tetragonal BaScF$_{5}$ (space group P4/mmm, No. 123) by HLE16 (remark: doubtful) -> directionally averaged hole effective mass (harmonic mean) 3.316 mₑ
orthorhombic HfSnGe$_{2}$O$_{8}$ (space group Cmmm, No. 65) by DFT (LDA) -> directionally averaged hole effective mass (harmonic mean) 1.502 mₑ
monoclinic Ag$_{2}$ZnSiS$_{2}$TeSe (space group Cm, No. 8) by DFT-r2SCAN -> directionally averaged hole effective mass (harmonic mean) 0.586 mₑ, highest phonon frequency at q = 0 for the cell used in the calculation 451.8 1/cm, mixing energy relative to Ag$_{2}$ZnSiS$_{2}$Te$_{2}$ and Ag$_{2}$ZnSiS$_{2}$Se$_{2}$ in the Fmm2 structure -2.653 meV/atom
orthorhombic In$_{3}$AlP$_{2}$Sb$_{2}$ (space group Cmm2, No. 35) by AK13 -> directionally averaged hole effective mass (harmonic mean) 0.220 mₑ
orthorhombic Na$_{2}$TaNbO$_{6}$ (space group Imm2, No. 44) by DFT-HSE06 (remark: doubtful) -> directionally averaged hole effective mass (harmonic mean) 1.551 mₑ
rhombohedral Sn$_{2}$Hg$_{2}$ZnS$_{5}$ (space group R3m, No. 160) by DFT-r2SCAN (remark: doubtful: the gap is so narrow that the bands may be inverted) -> directionally averaged hole effective mass (harmonic mean) 0.285 mₑ
PbB2S4 (space group I422) by DFT (LDA) (remark: doubtful) -> directionally averaged hole effective mass (harmonic mean) 1.108 mₑ
tetragonal Ca$_{4}$SbTe$_{2}$Cl (space group I4/mmm, No. 139) by mBEEF -> directionally averaged hole effective mass (harmonic mean) 0.709 mₑ
trigonal TlGeSbCl$_{6}$ (space group P312, No. 149) by WC -> directionally averaged hole effective mass (harmonic mean) 0.626 mₑ
monoclinic InGa$_{5}$Te$_{3}$Se$_{3}$ (space group Cm, No. 8) by r2SCAN+D3(BJ)+SOC -> directionally averaged hole effective mass (harmonic mean) 0.399 mₑ
Pb3HgSTe3 (space group R3m) by DFT-r2SCAN (remark: doubtful: the gap is so narrow that the bands may be inverted) -> directionally averaged hole effective mass (harmonic mean) 1.050 mₑ
tetragonal KRbRuO$_{2}$Cl$_{4}$ (space group I$\bar{4}$m2, No. 119) by DFT-PBEsol (remark: doubtful) -> directionally averaged hole effective mass (harmonic mean) 2.687 mₑ
tetragonal BeCdGe$_{2}$P$_{4}$ (space group I$\bar{4}$, No. 82) by TASK -> directionally averaged hole effective mass (harmonic mean) 0.260 mₑ
cubic LiZrPdGa (space group F$\bar{4}$3m, No. 216) by DFT-PBEsol -> directionally averaged hole effective mass (harmonic mean) 0.727 mₑ, G$_{H}$ 64.67 GPa, Young's modulus E in the Hill approximation 165.8 GPa, elastic modulus C$_{11}$ 173.6 GPa, elastic modulus C$_{12}$ 103.1 GPa
RbCdInBr6 (space group P312) by DFT-r2SCAN -> directionally averaged hole effective mass (harmonic mean) 2.296 mₑ
monoclinic Cd$_{2}$Si$_{2}$AsP$_{3}$ (space group C2, No. 5) by mTASK -> directionally averaged hole effective mass (harmonic mean) 0.311 mₑ
BeZnTe2 (space group Pmc21) by DFT-PBEsol -> directionally averaged hole effective mass (harmonic mean) 0.322 mₑ, G$_{H}$ 30.69 GPa, Young's modulus E in the Hill approximation 77.60 GPa, ν$_{H}$ 0.264, longitudinal wave speed c$_{L}$ in a polycrystal 4.168 km/s, speed of sound (shear waves, polycrystal) 2.360 km/s
hexagonal LaYCu$_{2}$O$_{4}$ (space group P$\bar{6}$m2, No. 187), 2 + 2 superlattice by DFT-PBEsol (remark: doubtful) -> directionally averaged hole effective mass (harmonic mean) 2.352 mₑ
CsLi2BiBr6 (space group R-3) by MS1 -> directionally averaged hole effective mass (harmonic mean) 2.631 mₑ
tetragonal SrCa$_{2}$NSb (space group P4/mmm, No. 123) by DFT-r2SCAN -> directionally averaged hole effective mass (harmonic mean) 0.216 mₑ
cubic Li$_{2}$AuCl (space group Fm$\bar{3}$m, No. 225) by EV93 -> directionally averaged hole effective mass (harmonic mean) 0.307 mₑ
tetragonal Sr$_{3}$Lu$_{2}$Ag$_{2}$O$_{5}$Se$_{2}$ (space group I4/mmm, No. 139) by TASK -> directionally averaged hole effective mass (harmonic mean) 0.944 mₑ
Ag3TaSe2Te2 (space group Cmm2) by DFT-PBEsol -> directionally averaged hole effective mass (harmonic mean) 0.455 mₑ, G$_{H}$ 11.99 GPa, Young's modulus E in the Hill approximation 30.93 GPa, ν$_{H}$ 0.290, longitudinal wave speed c$_{L}$ in a polycrystal 2.519 km/s
orthorhombic SrZn$_{2}$O$_{3}$ (space group Immm, No. 71) by HLE17 -> directionally averaged hole effective mass (harmonic mean) 1.245 mₑ
tetragonal TiSi$_{2}$C$_{3}$ (space group I$\bar{4}$m2, No. 119) by mBJ -> directionally averaged hole effective mass (harmonic mean) 0.782 mₑ
orthorhombic Sr$_{2}$CdO$_{3}$ (space group Immm, No. 71) by SCAN+rVV10 (remark: doubtful) -> directionally averaged hole effective mass (harmonic mean) 1.143 mₑ
orthorhombic Zn$_{3}$Se$_{2}$Te (space group C222, No. 21) by M11-L -> directionally averaged hole effective mass (harmonic mean) 0.552 mₑ
tetragonal Cs$_{2}$GeCl$_{5}$I (space group I4mm, No. 107) by DFT-PBEsol -> directionally averaged hole effective mass (harmonic mean) 0.992 mₑ, G$_{H}$ 6.10 GPa, Young's modulus E in the Hill approximation 15.41 GPa, elastic modulus C$_{11}$ 21.14 GPa, elastic modulus C$_{12}$ 5.92 GPa
rhombohedral Ga$_{7}$AlSb$_{8}$ (space group R3m, No. 160) by DFT-r2SCAN -> directionally averaged hole effective mass (harmonic mean) 0.072 mₑ
hexagonal CsZnP (space group P$\bar{6}$m2, No. 187) by PBEsol+D3(BJ)+SOC -> directionally averaged hole effective mass (harmonic mean) 0.237 mₑ
orthorhombic BeCd$_{3}$SeTe$_{3}$ (space group Amm2, No. 38) by AM05+U -> directionally averaged hole effective mass (harmonic mean) 0.206 mₑ
monoclinic Mg$_{2}$CdZnSeS$_{3}$ (space group Cm, No. 8) by r2SCAN+D3(BJ) -> directionally averaged hole effective mass (harmonic mean) 0.515 mₑ, mixing energy relative to Mg$_{2}$CdZnSe$_{4}$ and Mg$_{2}$CdZnS$_{4}$ in the I$\bar{4}$2m structure 3.699 meV/atom